When Ni3Ti2Te3O16 [Cm] is calculated with r²SCAN+U, the avg. Bader charge (Ni) is 1.36 e, the avg. Bader charge (Ti) is 2.31 e, the avg. Bader charge (Te) is 3.35 e and the avg. Bader charge (O) is -1.17 e.
When MgMnSnS4 [Imma] is calculated with r2SCAN, the avg. Bader charge (Mg) is 1.68 e, the avg. Bader charge (Mn) is 1.31 e, the avg. Bader charge (Sn) is 1.72 e and the avg. Bader charge (S) is -1.18 e.